Computed values

When the first transition state in the aqueous cleavage of the Si-C bond of SiF3-CH(SiH3)2 (a cluster model of SiC or SiCO) by HF2⁻ (3 further explicit waters, etchant at 1 mol/L, associative path; at this point: Si-F forms) is calculated with B3LYP-D4/C-PCM, the d(Si–C) for the bond to the leaving group is 1.829 Å, the imaginary-mode frequency ν_i (magnitude) is 128 cm^-1, the bond-forming Si–F distance is 2.389 Å and the ∠(forming bond, bond to LG) is 84 °.
When gaseous Si(nPr)F3 is calculated with PBE0-D3(BJ), the Si-C bond length (central atom to ligand) is 1.833 Å, the Si-F bond length (central atom to ligand) is 1.581 Å, the q_IAO of the central Si is 1.94 e and the atoms-in-molecules (AIM) charge of the central Si atom is 3.20 e.
We ran ωB97X-D3(BJ) on the product complex of the gas-phase ligand exchange Mo(CH2CHCH2)Cp(CO)2 + SiH2Cl2 → MoCpCl(CO)2 + SiH2ClCH2CHCH2 (spin singlet) and found that its distance between the Si and C atoms that become bonded in the reaction is 1.86 Å and its Mayer bond order for the silicon–carbon bond established in the course of the reaction is 1.07.
When the transition state of the gas-phase silylation Ga(CH3)3 + Si2H6 → Ga(SiH3)(CH3)2 + SiH3CH3 (singlet path) is calculated with ωB97X-D3(BJ), the r(Si–C) for the bond being formed is 2.22 Å and the BO_Mayer(Si–C) of the forming bond is 0.58.
We ran ωB97X-D3(BJ) on the transition state of the gas-phase ligand exchange Ru(C2H5)Cp(CO)2 + SiCl4 → RuCpCl(CO)2 + SiCl3CH2CH3 (singlet PES) and found that its r(Si–C) for the bond being formed is 1.88 Å and its BO_Mayer(Si–C) of the forming bond is 1.03.
When the transition state of the gas-phase reaction HfCpCl3 + Si(OCH3)(OSiH3)3 → Hf(CH3O)Cl3 + Si(OSiH3)3(cyclo[CHCHCHCHCH]) (singlet path; second reactant: a molecular model of a methoxy group; surface modeled: silica) is calculated with ωB97X-D3(BJ) (remark: another of the model's groups binds in the highest saddle, which may lie too low), the r(Si–C) for the bond being formed is 2.22 Å and the BO_Mayer(Si–C) of the forming bond is 0.53.
When gaseous Si(tBu)F2 (name: (tert-butyl)difluorosilicon) is calculated with ωB97X-D3(BJ), the silicon–carbon distance (centre to ligand) is 1.895 Å, the silicon–fluorine distance (centre to ligand) is 1.607 Å, the C–Si–F angle is 108 ° and the angle F-Si-F is 106 °.
We ran B3LYP-D4/C-PCM on the first transition state in the aqueous oxidation of the Si-C bond of Si(OH)3-CH3 (a cluster model of a low-k organosilicate) by H2O2 (3 further explicit waters, etchant at 1 mol/L, multistep oxidation; at this point: Si-O forms and 2 H transfers) and found that its d(Si–C) for the bond to the leaving group is 1.876 Å, its imaginary-mode frequency ν_i (magnitude) is 637 cm^-1, its bond-forming Si–O distance is 1.948 Å and its ∠(forming bond, bond to LG) is 85 °.
We ran ωB97X-D3(BJ) on the product complex of the gas-phase reaction CoCp2 + SiH(NH2)3 → CoHCp + Si(NH2)3(cyclo[CHCHCHCHCH]) (doublet; second reactant: a molecular model of a hydride on nitride; surface modeled: silicon nitride) and found that its distance between the Si and C atoms that become bonded in the reaction is 1.89 Å and its Mayer bond order for the silicon–carbon bond established in the course of the reaction is 0.96.
We ran ωB97X-D3(BJ) on the first-order saddle point along the gas-phase silylation pathway from AlH(CH3)2 + Si2Cl6 to AlH(SiCl3)(CH3) + SiCl3CH3 (singlet PES) and found that its r(Si–C) for the bond being formed is 2.15 Å and its BO_Mayer(Si–C) of the forming bond is 0.62.
When the reactant complex of the gas-phase reaction HfCpCl3 + SiCl(OSiH3)3 → HfCl4 + Si(OSiH3)3(cyclo[CHCHCHCHCH]) (singlet; second reactant: a molecular model of a chloride; surface modeled: silica) is calculated with ωB97X-D3(BJ), the distance between the Si and C atoms that become bonded in the reaction is 4.25 Å and the Mayer bond order for the silicon–carbon bond established in the course of the reaction is 0.00.
When aqueous Si(CH2SiH3)2(OH)-CH2SiH3 (before any attack on the bond shown by the dash) is calculated with B3LYP-D4/C-PCM, the d(Si–C) for the bond to the leaving group is 1.870 Å.
We ran ωB97X-D3(BJ) on gaseous SiMe3(NC4H8) (name: trimethyl(pyrrolidino)silane) and found that its silicon–carbon distance (centre to ligand) is 1.870 Å, its R_Si–N is 1.732 Å, its smallest carbon–silicon–carbon angle is 109 °, its θ_max(C–Si–C) is 111 °, its minimum bond angle θ(C–Si–N) is 108 ° and its θ_max(C–Si–N) is 112 °.
We ran ωB97X-D3(BJ) on the transition state of the gas-phase ligand exchange Si(CH3)3(N(CH3)2) + Zn(C2H5)2 → Si(CH2CH3)(CH3)2(N(CH3)2) + Zn(C2H5)(CH3) (singlet PES) and found that its r_Si–C (breaking bond) is 2.05 Å, its Si-C Mayer bond order (breaking bond) is 0.88, its r_Zn–C (breaking bond) is 2.36 Å, its Zn-C Mayer bond order (breaking bond) is 0.24, its r(Si–C) for the bond being formed is 2.09 Å and its BO_Mayer(Si–C) of the forming bond is 0.81.
When the intermediate in the aqueous cleavage of the Si-C bond of Si(OSiH3)2(OH)-CH3 (a cluster model of a low-k organosilicate) by HF2⁻ (3 further explicit waters, etchant at 1 mol/L, associative path; at this point: adduct) is calculated with B3LYP-D4/C-PCM, the d(Si–C) for the bond to the leaving group is 1.859 Å, the new Si–F bond length is 1.718 Å and the angle subtended at the central atom by the added group and the leaving group is 97 °.
We ran ωB97X-D3(BJ) on gaseous SiMe(OMe)3 (name: trimethoxy(methyl)silane) and found that its silicon–carbon distance (centre to ligand) is 1.850 Å, its center-to-ligand d_min(Si–O) is 1.635 Å, its maximum centre-to-ligand Si–O distance is 1.646 Å, its minimum bond angle θ(C–Si–O) is 107 °, its θ_max(C–Si–O) is 113 ° and its smallest oxygen–silicon–oxygen angle is 105 °.
We ran B3LYP-D4/C-PCM on the second transition state in the aqueous cleavage of the Si-C bond of Si(OH)3-CH=CH2 (a cluster model of a low-k film, as made or after a plasma) by OH⁻ (3 further explicit waters, etchant at 1 mol/L, associative path; at this point: Si-C breaks and H transfer) and found that its d(Si–C) for the bond to the leaving group is 2.739 Å and its imaginary-mode frequency ν_i (magnitude) is 277 cm^-1.
We ran ωB97X-D3(BJ) on gaseous Si(tBu)F3⁻ (doublet, anion of: (tert-butyl)trifluorosilane) (remark: the ion is at best metastable) and found that its silicon–carbon distance (centre to ligand) is 1.936 Å, its center-to-ligand d_min(Si–F) is 1.655 Å, its maximum centre-to-ligand Si–F distance is 1.709 Å, its minimum bond angle θ(C–Si–F) is 97 °, its θ_max(C–Si–F) is 104 ° and its smallest fluorine–silicon–fluorine angle is 93 °.
We ran ωB97X-D3(BJ) on the transition state of the gas-phase reaction RuCp2 + SiH(OSiH3)3 → RuHCp + Si(OSiH3)3(cyclo[CHCHCHCHCH]) (singlet path, step 2 of 2; second reactant: a molecular model of a hydride; surface modeled: silica) and found that its distance between the Si and C atoms that become bonded in the reaction is 1.99 Å and its Mayer bond order for the silicon–carbon bond established in the course of the reaction is 0.80.
We ran B3LYP-D4/C-PCM on the first transition state in the aqueous cleavage of the Si-C bond of Si(OH)3-CH3 (a cluster model of a low-k organosilicate) by two HF (3 further explicit waters, etchant at 1 mol/L, its parts already together, associative path; at this point: Si-F forms) and found that its d(Si–C) for the bond to the leaving group is 1.855 Å, its imaginary-mode frequency ν_i (magnitude) is 138 cm^-1, its bond-forming Si–F distance is 2.188 Å and its ∠(forming bond, bond to LG) is 85 °.
When the product complex of the gas-phase reaction Al(CH3)3 + Si(OH)3(Si(OH)3) → Al(Si(OH)3)(CH3)2 + Si(OH)3(CH3) (singlet; second reactant: a molecular model of an oxygen vacancy, which is an Si-Si bond; surface modeled: silica) is calculated with ωB97X-D3(BJ), the distance between the Si and C atoms that become bonded in the reaction is 1.84 Å and the Mayer bond order for the silicon–carbon bond established in the course of the reaction is 1.21.
When gaseous SiEt3⁺ (singlet, cation of: triethylsilicon) is calculated with ωB97X-D3(BJ), the silicon–carbon distance (centre to ligand) is 1.830 Å and the angle C-Si-C is 120 °.
We ran B3LYP-D4/C-PCM on the intermediate in the aqueous cleavage of the Si-C bond of Si(OSiH3)3-CH3 (a cluster model of a low-k organosilicate) by HF with H3O⁺ (3 further explicit waters, etchant at 1 mol/L, its parts already together, associative path; at this point: adduct) and found that its d(Si–C) for the bond to the leaving group is 1.860 Å, its new Si–F bond length is 1.915 Å and its angle subtended at the central atom by the added group and the leaving group is 90 °.
When the first transition state in the aqueous cleavage of the Si-C bond of Si(OSiH3)2(OH)-CH3 (a cluster model of a low-k organosilicate) by HF2⁻ (3 further explicit waters, etchant at 1 mol/L, associative path; at this point: Si-F forms and H transfer) is calculated with B3LYP-D4/C-PCM, the d(Si–C) for the bond to the leaving group is 1.843 Å, the imaginary-mode frequency ν_i (magnitude) is 131 cm^-1, the bond-forming Si–F distance is 2.427 Å and the ∠(forming bond, bond to LG) is 87 °.
We ran B3LYP-D4/C-PCM on the second intermediate in the aqueous cleavage of the Si-C bond of Si(OH)3-CH2SiH3 (a cluster model of SiC or SiCO) by acid hydrolysis with H3O⁺ (2 further explicit waters, etchant at 1 mol/L, dissociative path; at this point: with the bond broken and nothing in its place) and found that its d(Si–C) for the bond to the leaving group is 3.732 Å.
When gaseous SiMe2F⁻ (singlet, anion of: fluorodimethylsilicon) is calculated with ωB97X-D3(BJ), the silicon–carbon distance (centre to ligand) is 1.943 Å, the R_Si–F is 1.707 Å, the angle C-Si-C is 96 ° and the C–Si–F angle is 98 °.
We ran ωB97X-D3(BJ) on the transition state of the gas-phase reaction Ru(C2H5)Cp(CO)2 + SiH(OSiH3)3 → RuHCp(CO)2 + Si(OSiH3)3(CH2CH3) (singlet path; second reactant: a molecular model of a hydride; surface modeled: silica) and found that its r(Si–C) for the bond being formed is 2.12 Å and its BO_Mayer(Si–C) of the forming bond is 0.57.
We ran B3LYP-D4/C-PCM on the second transition state in the aqueous cleavage of the Si-C bond of Si(OH)F2-CH3 (a cluster model of a low-k organosilicate) by acid hydrolysis with H3O⁺ (3 further explicit waters, etchant at 1 mol/L, associative path; at this point: Si-C breaks and 3 H transfers) and found that its d(Si–C) for the bond to the leaving group is 2.011 Å and its imaginary-mode frequency ν_i (magnitude) is 1187 cm^-1.
When the first transition state in the aqueous cleavage of the Si-C bond of Si(OH)3-CH2SiH3 (a cluster model of SiC or SiCO) by acid hydrolysis with H3O⁺ (3 further explicit waters, etchant at 1 mol/L, dissociative path; at this point: H transfer) is calculated with B3LYP-D4/C-PCM, the d(Si–C) for the bond to the leaving group is 1.933 Å and the imaginary-mode frequency ν_i (magnitude) is 1221 cm^-1.
We ran ωB97X-D3(BJ) on the Ga(CH3)3 + SiH2Cl2 → Ga(CH3)2Cl + SiH2ClCH3 TS (ligand exchange, gas phase) (singlet PES) and found that its r(Si–C) for the bond being formed is 2.11 Å and its BO_Mayer(Si–C) of the forming bond is 0.75.
We ran ωB97X-D3(BJ) on the transition state of the gas-phase reaction Al(CH3CH(CH3)O)(CH3)2 + SiH(OSiH3)3 → AlH(CH3CH(CH3)O)(CH3) + Si(CH3)(OSiH3)3 (singlet path; second reactant: a molecular model of a hydride; surface modeled: silica) and found that its r(Si–C) for the bond being formed is 2.03 Å and its BO_Mayer(Si–C) of the forming bond is 0.76.
We ran B3LYP-D4/C-PCM on the third transition state in the aqueous cleavage of the Si-C bond of SiF3-CH3 (a cluster model of a low-k organosilicate) by OH⁻ (4 further explicit waters, etchant at 1 mol/L, associative path; at this point: Si-C breaks and H transfer) and found that its d(Si–C) for the bond to the leaving group is 2.180 Å and its imaginary-mode frequency ν_i (magnitude) is 1512 cm^-1.